Simulation summary

LDA+SOC predicts that BaZn2GaGe [I-4m2] (remark: doubtful: it includes the strain energy of another functional's geometry) has an energy of formation of -0.4 eV/atom.
r²SCAN+SOC gives BaSrGa2Si2 [P4mm] an energy of formation of -0.3 eV/atom.
LDA gives CsRbAg2Se2 [P4mm] an energy of formation of -0.7 eV/atom.
r²SCAN+D3(BJ)-ATM gives TiPtAl2 [Fm-3m] an energy of formation of -0.7 eV/atom.
r2SCAN predicts that Sc2InGa2N5 [I4mm] has an energy of formation of -0.8 eV/atom.
PET-OMAD-S+D3(BJ) (machine-learned potential) gives AgAu3C4N4S4 [Pm] an energy of formation of 0.4 eV/atom.
LDA gives Sc4Te3 [R-3m] (remark: doubtful: it includes the strain energy of another functional's geometry) an energy of formation of -0.9 eV/atom.
vdW-DF3-opt2 gives Sc2ZrPdCu2Al3 [Amm2] an energy of formation of -0.6 eV/atom.
PET-OMAD-S (machine-learned potential) gives Li2YBiTe4 [P2/m] an energy of formation of -0.9 eV/atom.
TM gives HgPb2Sn2Te5 [Imm2] an energy of formation of -0.3 eV/atom.
PBEsol gives Sc2Ni2Ga [Immm] an energy of formation of -0.6 eV/atom.
rSCAN gives GaAl2Sb3 [Immm] (remark: doubtful: it includes the strain energy of another functional's geometry) an energy of formation of 0.1 eV/atom.
optB88-vdW predicts that Ni3Au2Bi [P-6m2] has an energy of formation of 0.2 eV/atom.
PET-OMAD-S (machine-learned potential) predicts that Cu2Si [Immm] has an energy of formation of -0.1 eV/atom.
RPA@r²SCAN predicts that TaIr2Ni [P4/mmm] has an energy of formation of -0.6 eV/atom.
r²SCAN+D4 gives AgZn2AlS3O [Cm] an energy of formation of -1.2 eV/atom.
RPA@r²SCAN predicts that LiRhS2 [P-3m1] has an energy of formation of -1.0 eV/atom.
r²SCAN+SOC predicts that LaCu2SnGe [I4mm] has an energy of formation of -0.5 eV/atom.
HSE06 gives Ti3Au2 [I4/mmm] an energy of formation of -0.3 eV/atom.
MACE-MPA-0+D3(BJ) (machine-learned potential) predicts that SrCaMgTeO6 [Cm] has an energy of formation of -2.6 eV/atom.
rev-vdW-DF2 gives As3GaN4 [P-4m2] (remark: doubtful: it includes the strain energy of another functional's geometry) an energy of formation of 0.6 eV/atom.
PBEsol predicts that PbSnSTe [C2/m] has an energy of formation of -0.4 eV/atom.
HSE06 predicts that Y2Zn [I4/mcm] (remark: doubtful: it includes the strain energy of another functional's geometry) has an energy of formation of -0.2 eV/atom.
r2SCAN predicts that MgSn2O5 [Cmcm] has an energy of formation of -2.1 eV/atom.
LAK predicts that GaIn3Sb3As [Pmm2] has an energy of formation of -0.3 eV/atom.
r2SCAN predicts that LaAuZnAl2 [I-4m2] has an energy of formation of -0.6 eV/atom.
PBEsol gives SrMg2AuGa [I4mm] an energy of formation of -0.5 eV/atom.
OFR2 gives MgNi2In [P6_3/mmc] an energy of formation of -0.2 eV/atom.
r2SCAN predicts that AgAl4Si [I4_1/amd] has an energy of formation of 0.1 eV/atom.
HSE06 predicts that VGe2 [P6222] has an energy of formation of -0.2 eV/atom.
LDA predicts that K3LaBr6 [C2/m] (remark: doubtful: it includes the strain energy of another functional's geometry) has an energy of formation of -2.1 eV/atom.
PBEsol gives Li2PbBr4 [C2/m] an energy of formation of -1.4 eV/atom.